Simulation summary

Crystal, Symmetry, System, Method, Work function φ [eV]
CuPt₂, -, "(0001) film, thickness t ≈ 13 Å", LDA, 6.03
P₆Sc₅Zr, C2/m, "(010) facet, 16.7 Å thin film", vdW-DF-cx, 3.67
Pt4Pd3Sb, I4/mmm, "(100) surface, 4.0 Å film", HSE12s, 5.29
inverse Heusler AlCoFe₂, -, "(110) facet, 4.0 Å thin film", r²SCAN, 4.70
PtAg2Cu4, R3m, "(11-20) surface, 6.8 Å film", rev-vdW-DF2, 4.67
Au₂Ga₂ScY, -, "(11-20) film, ≈9 Å thick, Au → Hg substitution at the outermost Au sites", HISS+SOC, 4.62
Ge₂NiPdPt₂, P3m1, "(112̄0) facet, 6.0 Å thin film", HISS, 4.87
Pt3B2, R-3c, "(10-10) surface, 5.1 Å film", MGGAC, 4.85